compound; space group; functional; result
NbVPt2; No. 123; DFT (r2SCAN); "per-atom electron population of the occupied Nb(4d) states 4.3; band center ε_4d − E_F of occupied Nb states -2.81 eV; per-atom electron population of the occupied V(3d) states 3.9; band center ε_3d − E_F of occupied V states -1.69 eV; per-atom electron population of the occupied Pt(5d) states 8.8; band center ε_5d − E_F of occupied Pt states -4.38 eV"
C18H13Cl2NO2; No. 2; r²SCAN+rVV10; "per-atom electron population of the occupied N(2p) states 3.5; centre of gravity of the occupied N 2p states with respect to the top of the valence band -3.51 eV; per-atom electron population of the occupied Cl(3p) states 5.1; centre of gravity of the occupied Cl 3p states with respect to the top of the valence band -2.98 eV"
K3Mg2Cl6F; No. 139; r²SCAN+rVV10; "per-atom electron population of the occupied K(3p) states 6.0; centre of gravity of the occupied K 3p states with respect to the top of the valence band -11.27 eV; per-atom electron population of the occupied Cl(3p) states 5.8; centre of gravity of the occupied Cl 3p states with respect to the top of the valence band -1.17 eV; per-atom electron population of the occupied F(2p) states 5.8; centre of gravity of the occupied F 2p states with respect to the top of the valence band -2.91 eV"
TaNbMo2; P4/mmm; DFT (r2SCAN); "per-atom electron population of the occupied Ta(5d) states 3.9; band center ε_5d − E_F of occupied Ta states -2.11 eV; per-atom electron population of the occupied Nb(4d) states 4.2; band center ε_4d − E_F of occupied Nb states -2.05 eV; per-atom electron population of the occupied Mo(4d) states 5.3; band center ε_4d − E_F of occupied Mo states -1.99 eV"
NaLiUBr6; No. 163; r²SCAN+U; "per-atom electron population of the occupied U(6d) states 2.2; per-atom electron population of the occupied U(5f) states 2.8; centre of gravity of the occupied U 5f states with respect to the top of the valence band -0.65 eV; per-atom electron population of the occupied Br(4p) states 5.4; centre of gravity of the occupied Br 4p states with respect to the top of the valence band -1.81 eV"
Cs2TlBr5; Pnma; r²SCAN+rVV10; "per-atom electron population of the occupied Cs(5p) states 6.0; centre of gravity of the occupied Cs 5p states with respect to the top of the valence band -6.73 eV; per-atom electron population of the occupied Tl(6s) states 1.1; centre of gravity of the occupied Tl 6s states with respect to the top of the valence band -5.89 eV; per-atom electron population of the occupied Tl(6p) states 1.4; per-atom electron population of the occupied Br(4p) states 5.5"
Zr4NiSn; No. 124; DFT (r2SCAN); "per-atom electron population of the occupied Sn(5p) states 3.0; band center ε_5p − E_F of occupied Sn states -2.85 eV"
VSiO3; No. 15; r²SCAN+U; "per-atom electron population of the occupied V(3d) states 3.5; centre of gravity of the occupied V 3d states with respect to the top of the valence band -1.03 eV; per-atom electron population of the occupied Si(3p) states 0.9; centre of gravity of the occupied Si 3p states with respect to the top of the valence band -7.79 eV; per-atom electron population of the occupied O(2p) states 5.1; centre of gravity of the occupied O 2p states with respect to the top of the valence band -6.06 eV"